When the (0001) surface of Ca2Pd6Sn (space group P-3m1) (6.0 Å film) is calculated with HSE06, the calculated band gap Eg is 0.00 eV.

When the (10-10) trigonal FeCo5 surface (space group P-3m1) (10.2 Å thick film) is calculated with HSE12s, the calculated band gap Eg is 0.00 eV.

When the (10-10) surface of Mg2SeTe (space group R-3m) (10.4 Å film) is calculated with sX-LDA, the calculated band gap Eg is 0.61 eV.

When the (001) orthorhombic Ni2SnAs surface (space group Pmmn) (19.5 Å thick film) is calculated with mBEEF, the calculated band gap Eg is 0.00 eV.